Calculated properties

Q: What does rev-vdW-DF2 give for the reaction Si3H8* → SiH3SiH2* + SiH3* on Si-terminated IrSi(011) (axes b < a < c) precovered with 8.9 Cl per nm² (1.57 nm² cell) (remark: this method missed its lab check on clean surfaces' barriers; only an estimate, as no saddle converged)?
A: The activation energy from the adsorbed reactant is 2.72 eV, the reverse activation energy relative to the separately adsorbed products is 4.91 eV and the transition-state energy referenced to the vapor-phase reactant is 2.32 eV.

Q: What does optB88-vdW//rev-vdW-DF2 give for the reaction Ru(hfac)2(CO)2* → Ru(hfac)2(CO)* + CO* on Ru(0001) precovered with 3.8 CO per nm² (1.59 nm² cell, hfac: hexafluoroacetylacetonate) (remark: the same calculation in rev-vdW-DF2 missed its lab check on clean surfaces' barriers)?
A: The activation energy from the adsorbed reactant is 0.13 eV and the ETS(covered) − ETS(clean), both relative to the gas phase is 0.19 eV.

Q: What does TASK on r²SCAN geometries give for AlAs:C (F-43m, N_C = 3.4×10²⁰ cm⁻³, 1.56% of Al sites) (periodic array of neutral dopants, at the undoped r2SCAN lattice, no spin-orbit coupling) (remark: not checked against measurements)?
A: The EV(doped) − EV(undoped) with the host cores aligned is 0.016 eV, the fraction of spectral weight preserved at the valence band edge is 99 %, the C-projected weight of the valence-band edge is 0.3 %, the VBM exchange splitting ΔEex (minority − majority) is 0.009 eV, the energy shift of the bottom of the conduction band on doping, with the cores of the host atoms lined up is -0.018 eV and the retained spectral weight at the conduction band minimum (CBM) is 93 %.

Q: What does LAK on r²SCAN geometries give for a Zn atom (with a share of the trapped electrons; neighbours O at 1.94, 2.08 and 2.32 Å; H at 1.75 Å; nearest metal Ga at 2.53 Å; 1.33 Å from the defect) at an O vacancy holding one H (charge -1; as H on metal; the missing O was bonded to 1 In, 1 Ga and 2 Zn; nearest metals Zn at 1.3 Å, Ga at 1.9 Å, Zn at 1.9 Å, In at 2.6 Å and Ga at 3.2 Å) in amorphous phase of InGaZnO4 (3 K/ps quench) (remark: such values missed their lab check; a learned potential made the glass; it may ionize in a larger cell; metals trap two of the electrons, and in HSE06 such forms are almost never as stable as charge +1)?
A: The ⁶⁷Zn NMR quadrupolar coupling parameter C_Q is -24.0 MHz and the asymmetry parameter η of the electric field gradient tensor is 0.34.

Q: What does PBEsol ΔSCF on r²SCAN+rVV10 geometries give for a surface Co atom (bonded to 9 Co, and to Cl of the adsorbate; 0.1 Å above the adsorbate-free surface's top heavy atom; one of 10 alike) beside reacted GeCl4 (split into Ge (on Co) and 4 × Cl (on Co)) on adsorbate-free Co (0001) facet (coverage 1.19 per nm²) (remark: its lab check passed, but had no case like this; its calibration, in a metal, may not carry over; other products may be lower; about the mean of a spin-split line)?
A: The binding energy of the Co 2p3/2 photoemission line (zero at the Fermi level, calibrated using one measured line) is 778.18 eV.

Q: What does DD-PBE0 on HSE06 geometries give for a zirconium–scandium defect pair (ZrHf–ScHf) in baddeleyite-type hafnia (charge +1, spin 1, about C1 symmetry, nucleus: Zr with 7 O at 2.04 to 2.28 Å, part of the defect, 4.53 Å from the atom with the most spin) (remark: the isotropic part lacks core polarization)?
A: The axial hyperfine parameter b of ⁹¹Zr (defined by A∥ = a + 2b) is -0.09 MHz.

Task: estimate the LAK on r²SCAN geometries result for a Zn atom (bonded to 4 O at 1.93 to 2.16 Å) (the lower in coupling of 2 such) in amorphous indium gallium zinc oxide with an atomic ratio of In:Ga:Zn = 2:1:3 (defect-free, quenched sample 6) (remark: such values missed their lab check; a learned potential made the glass).
Answer: ⁶⁷Zn NMR quadrupolar coupling parameter C_Q -19.5 MHz

Task: estimate the r2SCAN result for interstitial indium diffusion in zirconium carbide (ZrC) (space group Fm-3m) (remark: not checked against measurements).
Answer: migration barrier in all three dimensions 3.02 eV, solution energy at the highest saddle point, relative to bulk In 11.52 eV, energy cost of the true interstitial over the most stable form, where it replaces a host atom on its site 1.51 eV and interstitial migration energy Em along a path that never takes a substitutional site 1.51 eV

Q: What does r²SCAN+rVV10 give for a rearranged form of fluorinated hexagonal La2O3(0001), with F, after adsorbing 1.7 HF per nm² (1.20 nm² cell) (remark: a rebuilt layer, which a real surface needn't reach; from a provisional projection)?
A: The average ICOHP per intact back bond to F or O prior to modification, for surface La subsequently coordinated by 1 added F is -3.12 eV and the average ICOHP per intact back bond to F or O on the modified surface, for surface La coordinated by 1 added F is -3.15 eV.

Task: estimate the DD-PBE0 on HSE06 geometries result for Ga on Al's site next to a vacancy of Al in wurtzite AlN (space group P63mc) (charge -1, spin 1, about C1 symmetry, nucleus: Al with 4 N at 1.86 to 1.89 Å, 3.8 Å from the atom with the most spin, mean of 2 alike).
Answer: ²⁷Al CQ 3.01 MHz and spin density integrated over the atom's Voronoi cell 0.001 electrons

Q: What does DD-PBE0 on HSE06 geometries give for a magnesium–boron defect pair (MgSi–BSi) in 4H-silicon carbide (4H polytype, charge -1, spin 1, on the quasi-cubic site of Si and the quasi-cubic site of Si, about C1 symmetry, nucleus: C with 3 Si at 1.83 Å and 1 Mg at 2.09 Å, 3.6 Å from the atom with the most spin) (remark: the ground state is unsure)?
A: The ¹³C Fermi contact term a is 5.59 MHz, the ¹³C anisotropic hyperfine parameter b (A∥ = a + 2b) is 5.61 MHz and the spin density integrated over the atom's Voronoi cell is 0.116 electrons.

Task: estimate the r²SCAN ΔSCF on r²SCAN+rVV10 geometries result for an O atom (bonded to H and C, and to In of the surface; donating an H bond to O) of intact adsorbed acetylacetone (enol) on clean bixbyite In2O3(111) surface (coverage 0.56 per nm²) (remark: not checked against measurements; at best metastable, as a reacted form is lower).
Answer: O 1s BE shift vs. O bound to H and C in Hacac vapor -1.33 eV, initial-state part of the O 1s shift (relative to O bonded to H and C in gaseous Hacac) 0.20 eV and final-state (screening) part of the O 1s shift (relative to O bonded to H and C in gaseous Hacac) -1.53 eV

Task: estimate the harmonic transition-state theory on optB88-vdW//rev-vdW-DF2 result for Si3H8* → SiH3SiH2* + SiH3* on tetragonal WSi2(112) (Si-terminated) with 14.5 Si/nm² preadsorbed (1.24 nm² cell) (remark: the same calculation in rev-vdW-DF2 missed its lab check on clean surfaces' barriers; the surface itself rearranges; the layer rearranges into a lower form than its reference; an adsorbed state may be short-lived; the search may have missed a lower arrangement of the layer).
Answer: decadic logarithm of the forward rate coefficient in s⁻¹ at 200 °C -0.3, decadic logarithm of the forward rate coefficient in s⁻¹ at 300 °C 1.8 and decadic logarithm of the forward rate coefficient in s⁻¹ at 400 °C 3.2

Task: estimate the RPBE//rev-vdW-DF2 result for the reaction MoCp2Cl2(g) + 10/3 N2O(g) → Mo(s) + 4/3 CpH(g) + 10/3 CO(g) + 10/3 N2(g) + 2 HCl(g) (remark: this method missed its lab check, putting depositions too far uphill).
Answer: E_elec(products) − E_elec(reactants) -4.02 eV, Gibbs reaction energy at 200 °C, all gases at 1 bar each -8.96 eV, Gibbs reaction energy at 300 °C, all gases at 1 bar each -9.86 eV and Gibbs reaction energy at 400 °C, all gases at 1 bar each -10.76 eV

Q: What does r2SCAN give for a Zn atom (with a share of the trapped electrons; neighbours O at 2.00, 2.04 and 2.13 Å; nearest metal Ga at 2.60 Å; 1.6 Å from the defect) at an O vacancy (charge 0; the missing O was bonded to 1 Ga and 2 Zn; nearest metals Ga at 1.5 Å, Zn at 1.6 Å, Zn at 2.5 Å, Ga at 3.2 Å and Ga at 3.5 Å) in amorphous Ga-Zn oxide (Ga:Zn = 5:1) (remark: a learned potential made the glass)?
A: The number of s electrons gained within the atom's sphere on introducing the defect is 0.06.

Task: estimate the PBEsol result for a periodic (110) heterostructure of alternating BaTiO3 and BaSnO3 perovskite layers (1 and 1 cation planes in turn, stress-free, space group P4mm, pseudocubic axes a ≤ b, single domain at 0 K and fixed strain) (remark: the same calculation in r2SCAN+rVV10 missed its lab check).
Answer: mean out-of-plane relative permittivity over a field sweep of ±1 MV cm⁻¹ 32.5, induced polarization perpendicular to the layers at E = 1 MV/cm 2.79 μC cm⁻² and energy stored per unit volume at 1 MV/cm along the layer normal 1.39 J/cm³

Task: estimate the HSE06 result for N_O-H complex near the a-Al2O3/a-InGaZn4O7 interface (2.2 Å into the amorphous InGaZn4O7 from interface 1) (remark: one site in one model; the passivant doesn't stay bonded at the defect; includes a wider rearrangement of the stack; its depth differs with its charge; this method missed its lab check).
Answer: (+5/+1) charge transition level above the VBM of amorphous InGaZn4O7 1.31 eV and (+5/0) charge transition level above the VBM of amorphous InGaZn4O7 1.30 eV

Task: estimate the HSE06 ΔSCF on r²SCAN+rVV10 geometries result for a surface Zn atom (bonded to 4 O; 1.4 Å below the adsorbate-free surface's top heavy atom) beside the adsorbed product of the step OH* + NH3 → NH2* + H2O on hydroxylated wurtzite ZnO(0001), with 5.6 bridging OH per nm² (coverage 0.92 per nm²) (remark: the slab has an unscreened polarization field; the slab's own field lowers the top's lines by roughly 0.2 eV against the substrate's; its calibration, in a metal, may not carry over; the product may have lower forms).
Answer: Zn 2p3/2 binding energy (referenced to the vacuum level of the adsorbate-free surface, calibrated to one measured line) 1024.84 eV

Q: What does r²SCAN with semicore states give for an In atom (bonded to 6 O at 2.07 to 2.36 Å) in amorphous indium gallium zinc oxide with an atomic ratio of In:Ga:Zn = 4:1:1 (defect-free, quenched sample 6) (remark: such values missed their lab check, which had only other elements; a learned potential made the glass; the sign means little, as η is near 1)?
A: The ¹¹⁵In NQCC (C_Q) is -150 MHz.

Task: estimate the CCSD(T)//ωB97X-D3(BJ) result for the gas-phase dissociative electron attachment e⁻ + NbCl4(SMe) → NbCl3(SMe)⁻ + Cl (remark: not checked against measurements; some of this molecule's thresholds have a large triples correction).
Answer: 0 K thermochemical limit for the reaction 0.85 eV

Q: What does PBEsol on HSE06 geometries give for palladium at the aluminum position (PdAl) in sapphire (aluminum oxide) (charge -1, spin 1, about C3 symmetry, nucleus: Pd with 6 O at 2.07 to 2.18 Å, part of the defect and with the most spin) (remark: transition-metal guests' couplings missed their lab check; the orbital term is left out, and may be large)?
A: The b(¹⁰⁵Pd) [A∥ = a + 2b] is 2.19 MHz.

Task: estimate the r²SCAN with HSE06 band edges result for cobalt at the indium position (CoIn) in ordered In0.25Al0.75P (space group P-43m) (an ordered alloy, with the pure elements as reservoirs) (remark: not checked against measurements).
Answer: defect formation energy E^f for a mid-gap Fermi level 1.26 eV and favoured charge state with the Fermi energy at the middle of the band gap -1 e

Task: estimate the HSE06 on r²SCAN geometries result for an In atom (neighbours O at 2.06, 2.10, 2.11, 2.17 and 2.19 Å; nearest metal Zn at 3.17 Å; 2.39 Å from the defect) at an O vacancy (charge +2; the missing O was bonded to 2 In and 1 Zn; nearest metals In at 2.4 Å, Zn at 2.6 Å, In at 2.8 Å, In at 3.0 Å and In at 3.1 Å) in amorphous ternary oxide containing indium and zinc in a mole ratio of 2 to 1 (remark: such values missed their lab check, which had only other elements; a learned potential made the glass; the sign means little, as η is near 1).
Answer: ¹¹⁵In NQCC (C_Q) -263 MHz and asymmetry parameter η of the electric field gradient tensor 0.94

Task: estimate the r²SCAN+rVV10 result for rock-salt (B1) MgO in which 2 Mg are replaced by Ti and 2 Mg are removed, per 16 formula units (lowest arrangement found, stress-free, space group C2/m) (remark: not checked against measurements).
Answer: calculated E_gap 3.26 eV